Calculated properties

According to rVV10, triclinic C12H16Cl2AuN4O2 (space group P-1, #2) (-0.8% (001) biaxial strain) has a strain energy per atom of 0.087 meV atom⁻¹ and an average of the two in-plane principal stresses (tension taken as positive) of -0.181 GPa. At the r2SCAN level, monoclinic Sn2InAu8 (space group C2/m, #12) shows a formation energy from the elements of -0.02 eV/atom.